SrNiCuZn (space group #160)
functional: MACE-MPA-0 (machine-learned potential)
lowest optical phonon at the zone centre (negative if imaginary): 62.13 cm⁻¹

Lu₂SiO₅ (LSO) (space group #15)
functional: PBEsol
lowest optical phonon at the zone centre (negative if imaginary): 80.39 cm⁻¹

CuAl2Se3Br (space group Cm)
functional: SevenNet-0 (machine-learned potential)
lowest optical phonon at the zone centre (negative if imaginary): 47.39 cm⁻¹

BaCd₂O₃ (space group #164)
functional: MACE-MPA-0 (machine-learned potential)
lowest optical phonon at the zone centre (negative if imaginary): 60.27 cm⁻¹